Calculated properties

1. monoclinic HfO2, Sc on the Hf site next to Ta on the Hf site (Sc_Hf–Ta_Hf), most stable geometry for each charge state: hybrid DFT (HSE06) (remark: the supercell may bias an open shell's anisotropy; not checked against measurements) biaxial strain coefficient of the formation energy ((001) plane, tensile strain positive) in charge state +1, Fermi energy at the valence-band maximum 79 meV/%, strain derivative of the defect formation energy under uniaxial tension along [100], charge state +1, Fermi level at the VBM 32 meV/%
2. reduced-density amorphous InGaZnO4 (ρ = 4.75 g cm⁻³), Ga atom (with a share of the trapped electrons; neighbours O at 1.85, 1.88 and 1.89 Å; nearest metal Zn at 2.45 Å; 4.6 Å from the defect) at interstitial H (charge -1; as a hydroxyl; nearest metals Zn at 2.6 Å, Zn at 2.7 Å, In at 3.0 Å, Ga at 3.5 Å and In at 3.8 Å): LAK on r2SCAN geometries (remark: such values missed their lab check; a learned potential made the glass; the structure isn't a minimum in HSE06; metals trap two of the electrons, and in HSE06 such forms are almost never as stable as charge +1; includes a lasting rearrangement of the glass) ⁷¹Ga quadrupolar coupling constant C_Q -17.3 MHz, electric field gradient asymmetry parameter 0.33
3. β-CSi, Mg on the C site (Mg_C), charge q = 0, off-site relaxation of Mg, quasi-interstitial beside the vacant site: HSE06 (partly with r2SCAN force constants) + T-matrix (remark: not checked against measurements; from a small supercell, whose images affect the defect strongly) first (lowest) phonon-scattering resonance frequency, from phase shifts, whether sharp or broad 5.5 THz
4. amorphous oxide of Ga and Zn in the atomic ratio 1:5, O atom (neighbours Zn at 1.89 Å (which has 4 O), Ga at 1.90 Å (5 O), Zn at 1.94 Å (4 O); 3.5 Å from the defect) at an O vacancy (charge 0; the missing O was bonded to 1 Ga and 3 Zn; nearest metals Zn at 1.6 Å, Ga at 1.6 Å, Zn at 2.4 Å, Zn at 2.4 Å and Ga at 3.2 Å): LAK ΔSCF on r2SCAN geometries (remark: not checked against measurements; a learned potential made the glass) O 1s core-level binding energy shift relative to the O average in the defect-free film -0.45 eV
5. α-cristobalite SiO2(101) slab with 4.9 single Si–OH groups per square nanometer of surface, reaction O-BH2* + H2O → O-BH(OH)* + H2 (co-reactant's ligand exchange; following O-H* + BH3 → O-BH2* + H2; the grafted B is bonded to one O of the surface), lateral cell size 1.63 nm²: HSE06-D3(BJ)//r2SCAN+rVV10 (remark: not checked against measurements) energy of adsorption of the unreacted species (exothermic taken as negative) -0.93 eV, E(separated products) − E(separated reactants) -1.31 eV, final-state energy with the by-product desorbed, referenced to the isolated reactants (best site found) -1.46 eV, pre-desorption reaction energy E_rxn (vs. separated reactants) -1.38 eV, E_des of the gas-phase product 0.07 eV
6. SiCl2CH3(ads) → SiClCH3(ads) + Cl(ads) on C54-TiSi2(131) (Si/Ti termination, a < b < c): rev-vdW-DF2 (remark: this method missed its lab check) ETS − EIS, with the adsorbed reactant as initial state 0.05 eV
7. bare α-Al2O3(0001), C atom (bonded to 3 H and B; C-B 1.61 Å) of intact adsorbed BMe3, coverage 0.73 per nm²: r2SCAN ΔSCF on r2SCAN+rVV10 geometries (remark: its lab check passed, but had no case like this) C 1s core ionization energy (relative to the vacuum level of the surface with no adsorbate, calibrated using one experimental peak) 289.21 eV
8. Ga replacing Si near the interface of Si3N4 on the polar Al0.25Ga0.75N surfaces, 3.7 Å into the amorphous Si3N4 from interface 2, the N face, (000-1), of Al0.25Ga0.75N against Si3N4, at a site bonded to 4 N: HISS (remark: one site in one model; shallow levels aren't counted) sole stable charge state within the Al0.25Ga0.75N band gap -1 e
9. the reaction Co(CO)3(NO)* → Co(CO)3* + NO* on Al/Co-terminated CoAl(110) precovered with 4.4 CH3 per nm², 0.91 nm² cell: optB88-vdW//rev-vdW-DF2 (remark: the same calculation in rev-vdW-DF2 missed its lab check on clean surfaces' barriers; the barrier may be too high, as the path starts above the reactants' lowest state; the saddle has no imaginary mode on a rigid slab; the layer rearranges into a higher form than its reference, and a lower one may exist; the clean surface's value is doubtful) change in transition-state energy from the clean surface, with both energies relative to the gas 0.83 eV
10. gaseous Fe(CO)2(NCMe), name: (acetonitrile)dicarbonyliron: ωB97M-V//ωB97X-D3(BJ) (remark: not checked against measurements) adiabatic ionization energy (AIE) including structural rearrangement of the cation 5.53 eV
11. unpassivated (110) face of rutile-structured GeO2, ordered monolayer of the alcohol C10H5F17O (R-OH → RO* + H*, R = 1H,1H,2H,2H-perfluorodecyl, H* on a surface anion): optB88-vdW on rev-vdW-DF2 geometries (remark: this kind of calculation missed its lab check; sensitive to the slab's thickness; at one density or more, protons moved, so the layer isn't quite the equation's product) energetically most favorable coverage on a per-molecule basis (out of 2.24, 2.8 and 3.74) 2.80 molecules/nm²
12. Li-doped tetragonal (P42/nmc) Hf0.5Zr0.5O2 with Li on 6.25% of cation sites and compensating vacancies on 4.69% of O sites, stress-free, Hf15Zr15Li2O61 SQS supercell, one configuration: DFT (PBEsol) (remark: not checked against measurements; the tetragonal cell is distorted, and is tetragonal only on average; the cell is held, and may deform if free; nearer to cubic than to tetragonal) mean optical dielectric constant 5.13
13. SiH3Cl adsorbed on Ru/Si-terminated CsCl-type RuSi(110) precovered with 2.1 tmm per nm², 0.97 nm² cell, tmm: trimethylenemethane: r2SCAN+rVV10//rev-vdW-DF2 (remark: the same calculation in rev-vdW-DF2 missed its lab check on clean surfaces; it may split as it lands) binding energy to the surface (negative if bound) -1.93 eV
14. the gas-phase dissociation CoH(cod) → CoH + cod, cod: 1,5-cyclooctadiene: B2GP-PLYP-D3(BJ)//ωB97X-D3(BJ) (remark: not checked against measurements; a ground state's spin is unsure; spin-contaminated; an electronic state is unsure) bond dissociation energy D_0 1.68 eV
15. monoclinic ZrO2 (P21/c), Nb on Zr's site, charge 0, spin 1/2, about C1 symmetry, nucleus: Zr with 7 O at 2.05 to 2.28 Å, 3.43 Å from the atom with the most spin: hybrid DFT (HSE06) (remark: hardly checked against measurements for such a metal; the isotropic part lacks core polarization) ⁹¹Zr dipolar hyperfine term T (A∥ = a_iso + 2T) -0.59 MHz
16. Cl_1 on Re(0001): r2SCAN+rVV10 (remark: this method missed its lab check on barriers) hopping diffusion barrier E_hop along the lowest-barrier direction 0.283 eV
17. HfO4Zr (Pc, #7), W on the Hf site next to a vacant Hf site (W_Hf–Va_Hf), polar orthorhombic phase, Hf and Zr in alternate (001) planes, charge -3, spin 1/2, about C1 symmetry, nucleus: Hf with 7 O at 2.07 to 2.21 Å, 3.75 Å from the atom with the most spin: hybrid DFT (HSE06) net unpaired spin inside the atomic Voronoi polyhedron 0.002 electrons, d-orbital spin population in the atom's PAW sphere 0.002 electrons
18. amorphous In-Ga-Zn oxide (In:Ga:Zn = 3:1:1), O atom (neighbours Ga at 1.88 Å (which has 4 O), Zn at 2.14 Å (4 O), In at 2.14 Å (5 O), In at 2.18 Å (6 O); 2.6 Å from the defect) at an O vacancy (charge 0; the missing O was bonded to 2 In and 2 Zn; nearest metals Zn at 1.4 Å, Zn at 1.5 Å, In at 2.4 Å, In at 2.6 Å and Zn at 3.6 Å), 1 eV broadening, energy scale calibrated to ZnO's measured peak: LAK with a full core hole on r2SCAN geometries (remark: not checked against measurements; a learned potential made the glass) cross section at the 1st of 2 maxima in the O K-edge NEXAFS spectrum 1.17 Mb, σ_peak (O K-edge, 2nd of 2 peaks) 0.78 Mb
19. amorphous Sc2O3, one Kr atom, at one cell's bottleneck, in a ring of 5 Sc and 5 O atoms, centred 1.99 Å from the nearest atom of the undisturbed glass, closest contact Kr to O 2.43 Å: transition-state theory on r2SCAN+rVV10 (remark: not checked against measurements; a learned potential made the glass; bonds of the glass change; a lower path may be missing; uncertain by an order of magnitude or more; a real film may be far more permeable) cell-specific log10 permeability (mol/(m s Pa), dilute gas, T = 25 °C) -110.5, cell-specific log10 permeability (mol/(m s Pa), dilute gas, T = 200 °C) -75.1, cell-specific log10 permeability (mol/(m s Pa), dilute gas, T = 400 °C) -57.2
20. β-Ga2O3 (C2/m), N on O's site next to a vacancy of Ga, on the Ga site with 4 O neighbours at a mean 1.84 Å and the O site with 3 Ga neighbours at a mean 1.87 Å, net spin 1 μB at charge -1 and 0 μB at charge -2, in a metastable form at charge -1: DD-r2SCAN (remark: one charge is never the lowest (negative U)) (−1/−2) defect level above the top of the valence band 3.05 eV, (−1/−2) defect level below the bottom of the conduction band 2.49 eV
21. carbon diffusion along the Σ11 (113)[1-10] symmetric tilt grain boundary in face-centered cubic copper: DFT (r2SCAN) (remark: this method missed its lab check) activation enthalpy of diffusion in the [1-10] direction, including any defect formation enthalpy 1.34 eV, activation enthalpy of diffusion in the [33-2] direction, including any defect formation enthalpy 1.42 eV, change in diffusion activation energy from bulk to boundary (direction of lowest activation energy) 0.18 eV, activation energy in the easiest direction minus the bulk value, plus the segregation energy -0.58 eV
22. A-type La2O3, N on the O site next to Si on the La site (N_O–Si_La), charge -1, spin 1/2, on the O site with 4 La at a mean 2.39 Å, about C1 symmetry, nucleus: La with 7 O at 2.41 to 2.94 Å, with the most spin: r2SCAN on HSE06 geometries (remark: this charge is never the stable one; the cell is far too small for this state; the isotropic part lacks core polarization) isotropic HFCC for lanthanum-139 42.5 MHz, axial component T of the ¹³⁹La A-tensor (A∥ = a_iso + 2T) 10.5 MHz
23. amorphous 10:1:1 indium-gallium-zinc oxide, In atom (bonded to 5 O at 2.07 to 2.27 Å), defect-free quenched configuration #6: LAK on r2SCAN geometries (remark: such values missed their lab check, which had only other elements; a learned potential made the glass; the sign means little, as η is near 1) quadrupole coupling constant C_Q of ¹¹⁵In -87 MHz
24. the reaction SiI2CH2CHCH2* → CH2CHCH2* + SiI2* on Co/Si-terminated CoSi2(110): harmonic transition-state theory on optB88-vdW//rev-vdW-DF2 (remark: the same calculation in rev-vdW-DF2 missed its lab check on barriers; an adsorbate has partly split; no saddle, and the path may rise further) log₁₀(k_−1/s⁻¹), reverse step, per site with θ = 1 for each reacting adsorbate, T = 300 °C 8.7
25. beta-Si3N4 (P63/m), As on N's site, 6h N site, charge -2, As relaxed off the site, no free-carrier scattering, averaged over directions: PBEsol (partly with r2SCAN force constants) + T-matrix and Boltzmann transport (remark: the same calculation in r2SCAN missed its lab check on dopants that give free carriers; the defect's scattering is probably a little low; may not be converged in the phonon mesh; rough, as it's largely extrapolated to long waves; this method makes the pure crystal's conductivity far too high) lattice thermal conductivity (LTC) with 1 × 10^21 defects/cm^3 at T = 300 K 19.1 W/(m·K)
26. H/Si(111) at 1 ML on top Si sites with 7.8 H atoms per nm² swapped for F, one impact of a neutral 25 eV Ar atom, 0° incidence (along the normal), aimed 0.1 Å from the top Si atom, passing an F 1.6 Å above the top at 0.10 Å and an Si at the top at 0.10 Å, slab temperature 0 K: r2SCAN molecular dynamics (remark: one trajectory, not a mean) kinetic energy of the remaining atoms at the end of the simulation (535 fs) 2.06 eV, rise in the system's potential energy when the run ends at 535 fs 9.71 eV, E_diss (damping into the surrounding solid, end of the 535 fs run) 12.66 eV
27. initially bare GaAs(110), after adsorbing 4.4 F per nm², removal of one surface atom as AsF3(g), 1.35 nm² cell: r2SCAN+rVV10 (remark: not checked against measurements; a rebuilt layer, which a real surface needn't reach; an upper bound) lowest-energy removal cost among the sites examined, any ligands taken off the surface 4.73 eV
28. the reaction CH3NH2* → CH3NH* + H* on Al/Cu-terminated η2-CuAl(001) (axes b < c < a): optB88-vdW//rev-vdW-DF2 (remark: the same calculation in rev-vdW-DF2 missed its lab check) ETS − EIS, with the adsorbed reactant as initial state 0.92 eV, ETS − E(gas-phase reactant) -0.46 eV
29. aqueous cleavage of the Si-C bond of SiF3-CH2SiH3 (a cluster model of SiC or SiCO) by water (helped by NH3), 3 additional explicit water molecules, 1 M etchant, associative mechanism: r2SCAN-D4/SMD//B3LYP-D4 (remark: this method missed its lab check) Gibbs free energy barrier at 25 °C (largest rise from the reactants or any preceding minimum) 121.9 kJ mol⁻¹, base-10 logarithm of the per-bond Eyring rate in s⁻¹ at 25 °C and an etchant concentration of 1 mol L⁻¹ -8.6
30. MgSe2Zn (P-4m2, #115), interstitial Al (Al_i), ordered alloy, chemical potentials referenced to the elemental phases: r2SCAN+rVV10 with HSE06 band edges (remark: a lower state may be missing; an unsure finite-size correction; not checked against measurements) E_form (EF at midgap) 1.95 eV, ground-state defect charge for EF − EV = Eg/2 3 e
31. HfF4(100) surface, ligand transfer F* + AlCl(CH3)2 → CH3* + AlFCl(CH3), which hands CH3 to a top Hf atom (originally bonded to 6 F; already with 2 CH3 in place of as many F), A = 1.52 nm² per surface cell: r2SCAN+rVV10 (remark: not checked against measurements; other bonds change too) energy of the adsorbed product state with respect to the separated reactants -0.70 eV
32. Ir(cod)Cp adsorbed on Ir(211) precovered with 5.5 H per nm², 1.82 nm² cell, cod: 1,5-cyclooctadiene: rev-vdW-DF2 (remark: this method missed its lab check on clean surfaces) formation energy (against Ir(cod)Cp(g)) -2.39 eV, change in adsorption energy relative to the clean surface (positive = weaker binding) 1.60 eV